Computed values

| Formula | Space group | Method | Average volume per atom [Å3/atom] |
|---|---|---|---|
| RaSbO2I | Cmcm, orthorhombic | r²SCAN+rVV10 | 25.7 |
| Pu2CdCuO8 | Cmmm, orthorhombic | r²SCAN+U | 13.0 |
| SnLiSbCl6 | P312, trigonal | r²SCAN+rVV10 | 26.1 |
| Th2MnN4 | I4/mmm, tetragonal | r²SCAN | 12.9 |